Simulation summary

amorphous La70Hf30 oxide; r2SCAN+rVV10 (remark: a learned potential made the glass); average Hf Born effective charge Z* 4.74 e; average La Born effective charge Z* 4.12 e; average O Born effective charge Z* -2.61 e
non-crystalline 51HfO2·39TiO2·10ZrO2; r2SCAN+rVV10 (remark: a learned potential made the glass); average Hf Born effective charge Z* 5.18 e; average O Born effective charge Z* -2.54 e; average Ti Born effective charge Z* 4.86 e; average Zr Born effective charge Z* 5.44 e
non-crystalline 50.3SnO2·15.5In2O3·13.5Ga2O3·20.6ZnO; r2SCAN+rVV10 (remark: a learned potential made the glass); average Ga Born effective charge Z* 3.00 e; average In Born effective charge Z* 3.33 e; average O Born effective charge Z* -2.07 e; average Sn Born effective charge Z* 3.98 e; average Zn Born effective charge Z* 2.19 e
non-crystalline 50SrO·50ZrO2; r2SCAN+rVV10 (remark: a learned potential made the glass); average O Born effective charge Z* -2.37 e; average Sr Born effective charge Z* 2.51 e; average Zr Born effective charge Z* 4.61 e
non-crystalline 55.8Bi2O3·21.2Al2O3·23ZnO; r2SCAN+rVV10 (remark: a learned potential made the glass); average Al Born effective charge Z* 2.84 e; average Bi Born effective charge Z* 3.84 e; average O Born effective charge Z* -2.36 e; average Zn Born effective charge Z* 2.19 e
non-crystalline 61SiO2·18.8Al2O3·11Li2O·9.1BaO; r2SCAN+rVV10 (remark: a learned potential made the glass); average Al Born effective charge Z* 2.69 e; average Ba Born effective charge Z* 2.59 e; average Li Born effective charge Z* 1.07 e; average O Born effective charge Z* -1.70 e; average Si Born effective charge Z* 3.11 e
non-crystalline 67.9SiO2·16.7Al2O3·6.8B2O3·8.6TiO2; r2SCAN+rVV10 (remark: a learned potential made the glass; the cells have voids); average Al Born effective charge Z* 2.72 e; average B Born effective charge Z* 2.25 e; average O Born effective charge Z* -1.68 e; average Si Born effective charge Z* 3.26 e; average Ti Born effective charge Z* 3.79 e
non-crystalline Si0.8Al0.2O0.271N1.086; r2SCAN+rVV10 (remark: a learned potential made the glass); average Al Born effective charge Z* 2.77 e; average N Born effective charge Z* -2.39 e; average O Born effective charge Z* -2.03 e; average Si Born effective charge Z* 3.24 e